Simulation summary

LDA gives 1L-GeS in the SnS-type phase (at +4% strain along the armchair axis with the other axis held, uniform polarization reversal at fixed lattice) (remark: not checked against measurements) a switching barrier of 151.71 meV per 4-atom cell.
HSE06 on r2SCAN+rVV10 geometries gives 1L-SnTe in the SnS-type phase (at -2% strain along the armchair axis with the other axis held, uniform polarization reversal at fixed lattice) (remark: not checked against measurements; rough at this method's coarser settings; not at this method's own saddle) a switching barrier of 1.32 meV per 4-atom cell.
r2SCAN+rVV10 gives an SnS-type monolayer of SnSe (at -4% biaxial strain, uniform polarization reversal at fixed lattice) (remark: not checked against measurements) a switching barrier of 21.24 meV per 4-atom cell.
r2SCAN+rVV10 predicts that 1L-GeSe in the SnS-type phase (at +4% strain along the zigzag axis with the other axis held, uniform polarization reversal at fixed lattice) (remark: not checked against measurements) has a switching barrier of 352.17 meV per 4-atom cell.
LDA predicts that SnS-type monolayer SnS (uniform polarization reversal at fixed lattice) (remark: not checked against measurements) has a switching barrier of 0.76 meV per 4-atom cell.